r²SCAN+rVV10 gives the reaction Zr* + 4 F* + 3 HBr(g) → Zr vacancy + ZrFBr3(g) + 3 HF(g) at a top Zr atom (originally bonded to 6 F) on amorphous form of ZrF$_4$ (surface unit cell of 1.39 nm²) (remark: this method missed its lab check on which materials etch; one site of one small amorphous model) an overall reaction energy per atom removed of 3.50 eV.

ωB97M-V//r²SCAN+rVV10 gives the etch reaction LaCl3(s) + 2 Hacnac(g) → LaCl(acnac)2(g) + 2 HCl(g) (acnac = 4-iminopent-2-en-2-olate) of bulk solid phase of LaCl$_3$ in P63/m (remark: only r2SCAN+rVV10 has a lab check's verdict) an overall reaction energy per atom removed of 3.53 eV.

RPBE//r²SCAN+rVV10 gives the reaction Ca* + 2 F* + SiI4(g) → Ca vacancy + CaFI(g) + SiFI3(g) at a top Ca atom (originally bonded to 7 F) on (111) surface of CaF$_2$ (surface unit cell of 1.52 nm²) (remark: r2SCAN+rVV10 missed its lab check on which materials etch) an overall reaction energy per atom removed of 3.97 eV.

rev-vdW-DF2//r²SCAN+rVV10 gives the etch reaction CrF3(s) + 2 HCl(g) → CrFCl2(g) + 2 HF(g) of bulk solid phase of CrF$_3$ in R-3c (remark: only r2SCAN+rVV10 has a lab check's verdict) an overall reaction energy per atom removed of 2.47 eV.

RPBE//r²SCAN+rVV10 gives the etch reaction Ni(s) + HCOOH(g) → Ni(HCOO)(g) + 0.5 H2(g) of Ni(s) in Fm-3m (remark: only r2SCAN+rVV10 has a lab check's verdict) an overall reaction energy per atom removed of 2.86 eV.

HSE06-D3(BJ)//r²SCAN+rVV10 gives the reaction Hf* + 4 F* + 3 H(Me2amd)(g) → HfF(Me2amd)3(g) + 3 HF(g) (Me2amd = N,N'-dimethylacetamidinate) at the added Hf atom (originally bonded to 6 F) on HfF4(100) with one added HfF4 unit (1.52 nm² cell) (remark: r2SCAN+rVV10 missed its lab check on which materials etch) an overall reaction energy per atom removed of 2.82 eV.

HSE06-D3(BJ)//r²SCAN+rVV10 predicts that the reaction Cd* + 2 F* + 2 Zn(C2H5)2(g) → Cd vacancy + Cd(C2H5)2(g) + 2 ZnF(C2H5)(g) at a top Cd atom (originally bonded to 7 F) on (111) surface of CdF$_2$ (surface unit cell of 1.50 nm²) (remark: r2SCAN+rVV10 missed its lab check on which materials etch) has an overall reaction energy per atom removed of 3.26 eV.

RPBE//r²SCAN+rVV10 predicts that the etch reaction MnCl2(s) + 2 CH3OH(g) → Mn(OCH3)2(g) + 2 HCl(g) of bulk solid phase of MnCl$_2$ in R-3m (remark: only r2SCAN+rVV10 has a lab check's verdict) has an overall reaction energy per atom removed of 2.55 eV.

RPBE//r²SCAN+rVV10 gives the reaction Ba* + 2 F* + 2 PMe3(g) → Ba vacancy + BaF2(PMe3)2(g) at a top Ba atom (originally bonded to 7 F) on (111) surface of BaF$_2$ (surface unit cell of 1.48 nm²) (remark: not checked against measurements) an overall reaction energy per atom removed of 3.76 eV.

RPBE//r²SCAN+rVV10 gives the reaction Sc* + 3 F* + CH3OH(g) → Sc vacancy + ScF2(OCH3)(g) + HF(g) at a top Sc atom (originally bonded to 6 F) on ScF3(100) at its sixfold site (1.62 nm² cell) (remark: r2SCAN+rVV10 missed its lab check on which materials etch; includes a rearrangement of the surface; the vacancy's form may be peculiar to r2SCAN+rVV10) an overall reaction energy per atom removed of 4.72 eV.

HSE06-D3(BJ)//r²SCAN+rVV10 predicts that the reaction Co* + 2 Cl* + H(Me2amd)(g) → CoCl(Me2amd)(g) + HCl(g) (Me2amd = N,N'-dimethylacetamidinate) at the added Co atom (originally bonded to 4 Cl) on CoCl$_2$(10-14) with an extra CoCl$_2$ formula unit (surface unit cell of 1.49 nm²) (remark: r2SCAN+rVV10 missed its lab check on which materials etch) has an overall reaction energy per atom removed of 1.54 eV.

ωB97M-V//r²SCAN+rVV10 gives the reaction Al* + 3 F* + 3 SiBr4(g) → Al vacancy + AlBr3(g) + 3 SiFBr3(g) at a top Al atom (originally bonded to 5 F) on (11-20) facet of α-AlF$_3$ (surface unit cell of 1.39 nm²) (remark: r2SCAN+rVV10 missed its lab check on which materials etch) an overall reaction energy per atom removed of 3.11 eV.

HSE06-D3(BJ)//r²SCAN+rVV10 predicts that the reaction Zn* + 2 F* + Si(CH3)3(OCH3)(g) → ZnF(OCH3)(g) + SiF(CH3)3(g) at the added Zn atom (originally bonded to 5 F) on ZnF2(110) with one added ZnF2 unit (1.65 nm² cell) (remark: r2SCAN+rVV10 missed its lab check on which materials etch) has an overall reaction energy per atom removed of 2.01 eV.

rev-vdW-DF2//r²SCAN+rVV10 predicts that the reaction Hf* + 4 F* + 4 HNMe2(g) → Hf vacancy + Hf(NMe2)4(g) + 4 HF(g) at a top Hf atom (originally bonded to 6 F) on amorphous form of HfF$_4$ (surface unit cell of 1.39 nm²) (remark: r2SCAN+rVV10 missed its lab check on which materials etch; one site of one small amorphous model) has an overall reaction energy per atom removed of 6.79 eV.

ωB97M-V//r²SCAN+rVV10 gives the reaction Cr* + 3 HCOOH(g) → Cr vacancy holding 3 H + Cr(HCOO)3(g) at a top Cr atom (originally bonded to 5 O) on Cr$_2$O$_3$ (01-12) surface, no adsorbates (surface unit cell of 1.32 nm²) (remark: r2SCAN+rVV10 missed its lab check on which materials etch; the last uptake includes an O atom's return to its site) an overall reaction energy per atom removed of -1.10 eV.

RPBE//r²SCAN+rVV10 predicts that the reaction Hf* + 4 F* + 4 Sn(acac)2(g) → Hf vacancy + Hf(acac)4(g) + 4 SnF(acac)(g) at a top Hf atom (originally bonded to 6 F) on amorphous form of HfOF$_2$ (surface unit cell of 1.39 nm²) (remark: r2SCAN+rVV10 missed its lab check on which materials etch; one site of one small amorphous model) has an overall reaction energy per atom removed of 0.39 eV.

ωB97M-V//r²SCAN+rVV10 gives the reaction Zr* + 4 F* + 2 CH4(g) → Zr vacancy + ZrF2(CH3)2(g) + 2 HF(g) at a top Zr atom (originally bonded to 6 F; already out on the surface, 6.4 Å from its lattice site) on fluorinated (-111) facet of m-ZrO$_2$ carrying 18.0 F per square nanometre (rebuilt surface geometry, in-plane cell area 1.33 nm²) (remark: r2SCAN+rVV10 missed its lab check on which materials etch; the surface has many rebuilt forms, and lower ones may exist; the surface is metastable, as it has a lower form) an overall reaction energy per atom removed of 7.30 eV.

r²SCAN+rVV10 gives the etch reaction 1/2 Al2O3(s) + 3 iPrOH(g) → Al(OiPr)3(g) + 1.5 H2O(g) of bulk solid phase of Al$_2$O$_3$ in R-3c an overall reaction energy per atom removed of 2.40 eV.

RPBE//r²SCAN+rVV10 predicts that the reaction Ga* + 3 F* + 3 CF3COOH(g) → Ga vacancy + Ga(CF3COO)3(g) + 3 HF(g) at a top Ga atom (originally bonded to 3 F and 2 O) on fluorinated β-Ga2O3(010), with 11.6 F per nm² (1.37 nm² cell) (remark: r2SCAN+rVV10 missed its lab check on which materials etch; the surface is metastable, as it has a lower form) has an overall reaction energy per atom removed of 2.26 eV.

HSE06-D3(BJ)//r²SCAN+rVV10 gives the reaction Y* + 3 F* + 2 Al(CH3)3(g) → YF(CH3)2(g) + 2 AlF(CH3)2(g) at the added Y atom (originally bonded to 6 F) on YF$_3$(010) with an extra YF$_3$ formula unit (surface unit cell of 1.66 nm²) (remark: r2SCAN+rVV10 missed its lab check on which materials etch) an overall reaction energy per atom removed of 4.52 eV.

rev-vdW-DF2//r²SCAN+rVV10 gives the etch reaction PdCl2(s) + 2 PEt3(g) → PdCl2(PEt3)2(g) of bulk solid phase of PdCl$_2$ in Pnnm (remark: only r2SCAN+rVV10 has a lab check's verdict) an overall reaction energy per atom removed of -2.32 eV.

r²SCAN+rVV10 predicts that the reaction Cu* + Cl* + 2 NH3(g) → Cu vacancy + CuCl(NH3)2(g) at a top Cu atom (originally bonded to 3 Cl) on (110) surface of CuCl (surface unit cell of 1.60 nm²) (remark: not checked against measurements; the whole slab distorted, so it may not be the real surface) has an overall reaction energy per atom removed of 0.66 eV.

rev-vdW-DF2//r²SCAN+rVV10 predicts that the reaction Zn* + 2 Cl* + PEt3(g) → Zn vacancy + ZnCl2(PEt3)(g) at a top Zn atom (originally bonded to 4 Cl) on δ-ZnCl2(100) (1.82 nm² cell) (remark: not checked against measurements) has an overall reaction energy per atom removed of 1.13 eV.

rev-vdW-DF2//r²SCAN+rVV10 predicts that the etch reaction MgCl2(s) + CH3SH(g) → MgCl(SCH3)(g) + HCl(g) of bulk solid phase of MgCl$_2$ in R-3m (remark: only r2SCAN+rVV10 has a lab check's verdict) has an overall reaction energy per atom removed of 3.25 eV.